DFT results

When an O vacancy in the interfacial region of orthorhombic Hf0.5Zr0.5O2(100) on amorphous SiO2 (3.3 Å from interface 2 in a-SiO2, coordinated by 2 Si) is calculated with HSE06 hybrid DFT (remark: one site in one model; this method missed its lab check), the 29Si isotropic hyperfine interaction at the main spin-bearing atom, charge state +1 is -274.2 MHz.
When a Si vacancy with added 3 H near the interface of HfO2/SiO2 on Si0.75Ge0.25(001) strained to Si (3.1 Å from interface 1 into the Si0.75Ge0.25, whose upper (001) face abuts SiO2) is calculated with HSE06 hybrid DFT (remark: one site in one model; this method missed its lab check), the 29Si isotropic hyperfine interaction at the main spin-bearing atom, charge state 0 is -297.2 MHz.